| Crystal | Symmetry | Case | Method | Remark | Result |
|---|---|---|---|---|---|
| CaNiZnSi$_{2}$ | I$\bar{4}$m2, tetragonal | - | MS-B86bl | - | density of states N(E) averaged over approximately E$_{F}$ ± 0.2 eV 0.376 states/eV per atom |
| Sr$_{3}$Ga$_{2}$SnGe | Imm2, orthorhombic | - | r2SCAN+SOC | - | density of states N(E) averaged over approximately E$_{F}$ ± 0.2 eV 0.269 states/eV per atom |
| AgCu$_{2}$AsTe$_{4}$ | I$\bar{4}$2m, tetragonal | - | r2SCAN+SOC | - | density of states N(E) averaged over approximately E$_{F}$ ± 0.2 eV 0.196 states/eV per atom |
| SrMn$_{2}$Sb$_{2}$ | P$\bar{3}$m1, trigonal | biaxially strained by +2% in the (0001) plane | DFT-PBEsol | not the ground state | density of states N(E) averaged over approximately E$_{F}$ ± 0.2 eV 1.283 states/eV per atom; DOS spin polarization near E$_{F}$ -52.01 %; largest on-site spin moment 3.439 Bohr magnetons; E$_{strain}$ 5.009 meV per atom; mean in-plane normal stress in the tension-positive convention 1.130 GPa |
| BaLaCuO$_{4}$ | I4mm, tetragonal | biaxially strained by +3% in the (001) plane | DFT (LDA) | - | density of states N(E) averaged over approximately E$_{F}$ ± 0.2 eV 0.238 states/eV per atom |
| RhCuTe4 | P2/m | +0.8% uniaxial strain along [100] | MS-B86bl | - | density of states N(E) averaged over approximately E$_{F}$ ± 0.2 eV 0.325 states/eV per atom |
| HfV$_{3}$C$_{2}$N$_{2}$ | P3m1, trigonal | fixed HfTa$_{3}$C$_{2}$N$_{2}$ cell | DFT-r2SCAN | - | density of states N(E) averaged over approximately E$_{F}$ ± 0.2 eV 0.492 states/eV per atom; DOS spin polarization near E$_{F}$ 36.80 %; largest on-site spin moment 1.203 Bohr magnetons |
| IrPtCu$_{2}$Al$_{4}$ | Cmm2, orthorhombic | - | DFT-HSE06 | - | density of states N(E) averaged over approximately E$_{F}$ ± 0.2 eV 0.225 states/eV per atom |
| Ni$_{2}$CuIn | P4/mmm, tetragonal | - | DFT-r2SCAN | - | density of states N(E) averaged over approximately E$_{F}$ ± 0.2 eV 0.351 states/eV per atom; Fermi velocity averaged over the Fermi surface 4.383 10⁵ m/s; Drude ħω_p (rms average over x, y and z) 4.525 eV; free-carrier plasma energy in the ab plane 3.896 eV; free-carrier plasma energy in the c direction 5.573 eV; orientationally averaged ρλ figure of merit 15.65 10⁻¹⁶ Ω m² |
| MoIr$_{5}$ | Cmmm, orthorhombic | fixed CrIr$_{5}$ cell | WC | - | density of states N(E) averaged over approximately E$_{F}$ ± 0.2 eV 0.708 states/eV per atom |
| VPt | P2$_{1}$/m, monoclinic | - | revTPSS | - | density of states N(E) averaged over approximately E$_{F}$ ± 0.2 eV 0.992 states/eV per atom; Fermi velocity averaged over the Fermi surface 3.172 10⁵ m/s |
| NiLi | Pm$\bar{3}$m, cubic | - | MS2 | - | density of states N(E) averaged over approximately E$_{F}$ ± 0.2 eV 0.604 states/eV per atom; Fermi velocity averaged over the Fermi surface 5.409 10⁵ m/s |
| Zr$_{2}$GaSb$_{3}$ | P$\bar{4}$m2, tetragonal | +3.6% [100]/[001] shear strain | rVV10 | - | density of states N(E) averaged over approximately E$_{F}$ ± 0.2 eV 0.386 states/eV per atom |
| FeSi | P6/mmm, hexagonal | fixed FeGe cell | r2SCAN+SOC | - | density of states N(E) averaged over approximately E$_{F}$ ± 0.2 eV 0.585 states/eV per atom; largest on-site spin moment 2.294 Bohr magnetons; magnitude of the largest atomic orbital magnetic moment 0.042 Bohr magnetons |
| Ca$_{2}$Cu$_{2}$In | Immm, orthorhombic | - | DFT-r2SCAN | - | density of states N(E) averaged over approximately E$_{F}$ ± 0.2 eV 0.395 states/eV per atom |
| BaPdAlGa | R3m, rhombohedral | - | r2SCAN+SOC | - | density of states N(E) averaged over approximately E$_{F}$ ± 0.2 eV 0.718 states/eV per atom; Fermi velocity averaged over the Fermi surface 3.916 10⁵ m/s |
| ZrMo$_{2}$VSi$_{4}$ | Pmm2, orthorhombic | - | DFT-PBEsol | - | density of states N(E) averaged over approximately E$_{F}$ ± 0.2 eV 0.604 states/eV per atom; VRH shear modulus G 58.73 GPa; aggregate Young's modulus Y (VRH) 158.6 GPa; Poisson's ratio (Voigt–Reuss–Hill average) 0.350; longitudinal wave speed c$_{L}$ in a polycrystal 6.375 km s⁻¹; polycrystalline shear wave velocity 3.061 km s⁻¹ |
| ordered Ti$_{0.5}$Zr$_{0.5}$SnSb | P4mm, tetragonal | - | DFT-HSE06 | - | density of states N(E) averaged over approximately E$_{F}$ ± 0.2 eV 0.376 states/eV per atom |
| ZnHfPtPd | F-43m | on the lattice of MgHfPtPd | vdW-DF-cx | - | density of states N(E) averaged over approximately E$_{F}$ ± 0.2 eV 0.526 states/eV per atom; Fermi velocity averaged over the Fermi surface 5.817 10⁵ m/s |
| Mg$_{6}$IrPd$_{2}$ | P$\bar{3}$m1, trigonal | - | DFT-r2SCAN | - | density of states N(E) averaged over approximately E$_{F}$ ± 0.2 eV 0.343 states/eV per atom |
| VRh$_{3}$ | Pm$\bar{3}$m, cubic | uniaxial [001] strain of +2.4%, laterally clamped | DFT-PBEsol | - | density of states N(E) averaged over approximately E$_{F}$ ± 0.2 eV 0.615 states/eV per atom; Fermi velocity averaged over the Fermi surface 4.724 10⁵ m/s; E$_{strain}$ 10.38 meV per atom; tension-positive uniaxial stress 10.29 GPa |
| La$_{3}$CAs | Pm$\bar{3}$m, cubic | fixed La$_{3}$CSb cell | DFT (LDA) | - | density of states N(E) averaged over approximately E$_{F}$ ± 0.2 eV 0.685 states/eV per atom |
| Zr$_{3}$IrAu$_{2}$Zn$_{3}$ | P$\bar{6}$2m, hexagonal | - | DFT (LDA) | - | density of states N(E) averaged over approximately E$_{F}$ ± 0.2 eV 0.647 states/eV per atom |
| Y$_{3}$PdZn$_{2}$ | P4/mmm, tetragonal | - | DFT (LDA) | - | density of states N(E) averaged over approximately E$_{F}$ ± 0.2 eV 0.708 states/eV per atom |